DFT results

Compound  Case  Method  Remark  (0/-1) charge transition level above the a-ZrO2 VBM [eV]
O vacancy with 2 N in place of 2 O beside it near the interface of amorphous ZrO2 on amorphous Al2O3  d_int = 0.1 Å (in a-Al2O3, from interface #1)  HSE06  one site in one model; a metastable level; the glass itself may hold the carrier; the defect moves or rebonds away from this site; includes a wider rearrangement of the stack; this method missed its lab check  4.54